crystal & symmetry & system & expt. & theory & remark & result \\
\hline
wurtzite lithium fluoride & P6$_{3}$mc & +1% biaxial strain parallel to (11-20) & unstrained LiF (phase not stated): electronic permittivity = 1.96 (4 K) & PBEsol & - & lowest optical phonon frequency at Γ (imaginary shown as negative) 139.9 cm⁻¹; ⟨ε$_{∞}$⟩ 1.901 \\
Hf1 Ta1 & I4$_{1}$/amd & - & - & r²SCAN & - & theoretical energy band gap 0.00 eV \\
Ba1 Ca1 O12 Sb4 & P-31m & +0.8% biaxial strain parallel to (0001) & - & PBEsol & - & strain energy E$_{s}$ 1.504 meV atom⁻¹; mean in-plane stress σ$_{∥}$ (positive = tensile) 2.188 GPa \\
Ag1 Al1 O1 Se1 & Pmm2 & at 2 gigapascals & - & revPBE+D3(BJ) & - & average band velocity magnitude at E$_{F}$ 4.980 10⁵ m/s \\
Bi1 Ge1 Sb1 Te4 & R3m & +1% biaxial strain parallel to (0001) & unstrained Bi1 Ge1 Sb1 Te4 (trigonal, R-3m): band gap = 0.2 eV & HSE06 & doubtful: the step to a band edge, which was taken from another method's bands, may not hold here & theoretical energy band gap 0.23 eV \\
CdZn2SSe2 & P3m1 & - & - & r²SCAN & - & ⟨ε$_{∞}$⟩ 6.103 \\
Sc3InGa2N6 & Cm & -1.5% biaxial strain in the (001) plane & - & PBEsol & - & m$_{e}$* 0.44 m0 \\
Au2 Cu2 In3 Sn1 & Pmm2 & -2% biaxial strain parallel to (010) & - & PBE & doubtful & DOS within ~0.2 eV of E$_{F}$ 0.344 states/eV per atom; strain energy E$_{s}$ 0.983 meV atom⁻¹ \\
fluorite-type CoSi2 & Fm-3m & -1% biaxial strain in the (001) plane & - & vdW-DF & - & DOS within ~0.2 eV of E$_{F}$ 0.380 states/eV per atom; average band velocity magnitude at E$_{F}$ 6.956 10⁵ m/s; strain energy E$_{s}$ 1.371 meV atom⁻¹; mean in-plane stress σ$_{∥}$ (positive = tensile) -1.724 GPa \\
As1 H18 Na3 P2 & P-3m1 & - & - & HSE06 & - & theoretical energy band gap 0.92 eV \\
ScYAl2O6 & Fm-3m & - & - & PW91 & - & hole effective mass (harmonic mean over directions) 0.683 m0 \\
As2 Cu3 I2 Ta1 & Cmm2 & +1.5% (010) biaxial strain, out-of-plane dimension fixed & - & r²SCAN & - & theoretical energy band gap 0.58 eV \\
Ba2TiZrO6 & P4/mmm & - & - & PBEsol+U & - & polycrystalline shear modulus in the Voigt-Reuss-Hill approximation 105.3 GPa; Hill-averaged Young's modulus 261.4 GPa; elastic tensor component C$_{11}$ 317.5 GPa; elastic tensor component C$_{12}$ 92.26 GPa; elastic tensor component C$_{13}$ 93.49 GPa \\
ordered Co$_{2}$Ge$_{0.5}$Si$_{0.5}$ & Pmc2$_{1}$ & spin-polarized, FM & - & rVV10 & - & magnetization M 0.21 μ_B/atom \\
Mg3Au & P63/mmc & +1.6% biaxial strain in the (0001) plane & - & optB88-vdW & - & DOS within ~0.2 eV of E$_{F}$ 0.276 states/eV per atom; strain energy E$_{s}$ 4.612 meV atom⁻¹; mean in-plane stress σ$_{∥}$ (positive = tensile) 2.182 GPa \\
Fe3 Ge5 O14 Rb2 & P-1 & - & - & PBE+U & - & a-axis lattice constant 6.248 angstrom; lattice parameter b 7.221 angstrom; cell parameter along the c axis 7.929 angstrom \\
BeSe & Fm-3m & - & - & SCAN & - & total energy per atom referenced to the zinc-blende (B3) structure 607.5 meV atom⁻¹ \\
O7 Pb3 Zr2 & I4/mmm & at 6 gigapascals & - & PBE & - & hole effective mass (harmonic mean over directions) 0.492 m0 \\
Ga3Al3PSb5 & P3m1 & - & - & PET-OMAD-S (machine-learned potential) & - & elastic tensor component C$_{44}$ 24.35 GPa; VRH Poisson's ratio 0.279; empirical Vickers hardness estimate 4.105 GPa; longitudinal sound speed in the polycrystalline material 4.341 km/s; S-wave velocity of the polycrystalline material 2.405 km/s; Debye temperature Θ$_{D}$ from the average sound velocity 264.6 K \\
ordered Ta$_{0.5}$Nb$_{0.5}$P & P-6m2 & at 16 gigapascals & - & PBE & without LO-TO splitting & highest phonon wavenumber at q = 0 (without LO–TO splitting) 436 cm⁻¹ \\
Ga6 N5 P1 & P31m & +0.5% biaxial strain parallel to (0001) & - & PBEsol & - & lowest optical phonon frequency at Γ (imaginary shown as negative) 120.3 cm⁻¹ \\
S1 Se1 Zr1 & - & 2D sheet, -1.5% equibiaxial in-plane strain & - & r²SCAN & doubtful & ionization potential 6.08 eV \\
Cd1 O6 Zn5 & R3 & - & - & r²SCAN & doubtful: it includes the strain energy of another functional's geometry & E$_{form}$ -1.57 eV per atom \\
ScBi2SbSe6 & R3m & - & - & PBE+D3(BJ) & - & hole effective mass (harmonic mean over directions) 0.282 m0 \\